At the harmonic transition-state theory on r2SCAN+rVV10//rev-vdW-DF2 level, the reaction SiH3N(CH3)2* → N(CH3)2* + SiH3* on Ru/Si-terminated CsCl-type RuSi(110) precovered with 2.1 tmm per nm² (0.97 nm² cell, tmm: trimethylenemethane) (remark: the same calculation in rev-vdW-DF2 missed its lab check on clean surfaces' barriers; the layer rearranges into a higher form than its reference, and a lower one may exist; only an estimate, as no saddle converged; may be too fast, as any rise to the separated fragments isn't counted) shows a log₁₀ of the reaction probability per gas-surface collision at 300 °C, without blocking by the layer of -3.5.
According to HSE06, copper in an interstitial position neighboring hafnium-site silicon in monoclinic HfO2 (charge +2, spin 1/2, about C1 symmetry, nucleus: Hf with 7 O at 2.04 to 2.26 Å, 3.97 Å from the atom with the most spin) (remark: hardly checked against measurements for such a metal; the isotropic part lacks core polarization) has a principal component of A(¹⁷⁷Hf) with the smallest absolute value of 1.92 MHz, an intermediate-magnitude principal value of the ¹⁷⁷Hf hyperfine tensor of 1.98 MHz and a principal component of A(¹⁷⁷Hf) with the largest absolute value of 4.26 MHz.
According to HSE06, a C dangling bond (backed by three Si) with added OH near the interface of Al2O3 on 4H-SiC(0001) (1.0 Å into the 4H-SiC from interface 2, the C face, (000-1), of 4H-SiC against Al2O3) (remark: one site in one model; involves a charge that breaks a bond of the interface's own; its depth differs with its charge; this method missed its lab check) has a C-13 Fermi contact hyperfine constant A_iso of the most spin-polarized atom, charge state -1 of 6.9 MHz.
According to PBE0-D3(BJ)/SMD//B3LYP-D4, the H2F3⁻ pathway for Si–N cleavage of the SiO_xN_y model cluster Si(OSiH3)3-NHSiH3 in water (1 M etchant, 3 more waters treated explicitly, associative channel) (remark: this method missed its lab check) has a ΔGRC relative to isolated reactants (T = 25 °C) of 27.2 kJ/mol, a G(TS1) − ΣG(isolated reactants) at 25 °C (Si–F bond formation and 2 H transfers) of 60.0 kJ/mol, a Gibbs energy change from the separated reactants to the first intermediate (adduct) at 25 °C of 36.9 kJ/mol, a ΔG of TS2 vs. separated reactants (H transfer, 25 °C) of 47.9 kJ/mol, a ΔG(IM2) relative to isolated reactants (adduct, T = 25 °C) of 11.7 kJ/mol and a ΔG(TS3, Si–N cleavage) vs. separated reactants at 25 °C of 28.1 kJ/mol.
At the binary-encounter-Bethe (BEB) theory on G0W0 levels//ωB97X-D3(BJ) level, gaseous ReO2(NMe2) (name: (dimethylamido)dioxorhenium) (remark: not checked against measurements) shows a total electron-impact ionization cross section Q_ion(70 eV) of 16.1 Å², a total electron-impact ionization cross section Q_ion(100 eV) of 16.0 Å², a total electron-impact ionization cross section Q_ion(200 eV) of 13.1 Å², a total electron-impact ionization cross section Q_ion(500 eV) of 7.94 Å² and a total electron-impact ionization cross section Q_ion(1000 eV) of 4.87 Å².
At the r2SCAN+rVV10 level, polar orthorhombic (Pca21) ZrO2 with Er on 6.25% of the cation sites and compensating vacancies on 1.56% of the O sites (clamped to the polar phase's (001) plane at 0% biaxial strain, in its own lowest orientation, one quasi-random Zr30Er2O63 cell) shows an Er effective coordination number of 6.4, a mean bond distance of Er to its bonded neighbours of 2.251 Å, a Zr effective coordination number of 6.6, a mean bond distance of Zr to its bonded neighbours of 2.144 Å, an O effective coordination number of 3.4 and a mean bond distance of O to its bonded neighbours of 2.147 Å.
According to transition-state theory with Eckart tunneling on ωB97M-V//ωB97X-D3(BJ) (ωB97X-V for some structures), the gas-phase ligand exchange WH3(O)F + SiH4 → WH4(O) + SiH3F (remark: not checked against measurements) has a log10 of the per-collision reaction probability at 100 °C in the high-pressure limit of -11.8, a log10 of the per-collision reaction probability at 200 °C in the high-pressure limit of -10.2, a log10 of the per-collision reaction probability at 300 °C in the high-pressure limit of -9.1 and a log10 of the per-collision reaction probability at 400 °C in the high-pressure limit of -8.4.
At the r2SCAN+rVV10 level, the etch step Cl2(g) → Cl (on a further Ge) + Cl (on a further Si), with the surface's Si-Ge parted (the first reaction of Cl2 near the Ge-Si back bond of (*Ge)(*Si)(*SiH)GeH) on (100) surface of Si0.5Ge0.5 in the 2×1 reconstruction with one H at each end of every dimer (at a site with one Ge that starts bonded to H at 1.54, Si at 2.40, Si at 2.46 and Ge at 2.44 Å, 1.22 nm² cell) (remark: one random arrangement of the alloy; so low a frequency is only rough) shows a TS imag. freq. (lower limit) of 121 cm-1.